optB88-vdW//rev-vdW-DF2 predicts that the reaction BH3* → BH2* + H* on Ir(111) precovered with 2.5 Me-amd per nm² (1.61 nm² cell, Me-amd: N,N'-dimethylacetamidinate) (remark: the same calculation in rev-vdW-DF2 missed its lab check on clean surfaces' barriers; no saddle was found on the path; the clean surface's cell may differ in width; the clean surface's value is doubtful; further bonds break past the saddle; the top lies below the separated reactants or products) has an energy of the proposed path's top less that on the clean surface, both relative to the gas of 0.12 eV.
rev-vdW-DF2 predicts that the Si2Cl6* → 2 SiCl3* step on the Si-terminated Mo3Si(110) surface at a precoverage of 3.0 N(CH3)2 per nm² (1.35 nm² cell) (remark: this method missed its lab check on clean surfaces' barriers; the layer rearranges into a higher form than its reference, and a lower one may exist; no saddle was found on the path; it binds differently on the clean surface; the clean surface's value is doubtful) has an energy of the proposed path's top less that on the clean surface, both relative to the gas of 1.21 eV.
RPBE//rev-vdW-DF2 gives the bond-breaking step MoBr4* → MoBr3* + Br* on silicon-precovered molybdenum (110), 10.7 Si nm⁻² (1.12 nm² cell) (remark: the clean surface's value is doubtful; no saddle was found on the path) an energy of the proposed path's top less that on the clean surface, both relative to the gas of 3.28 eV.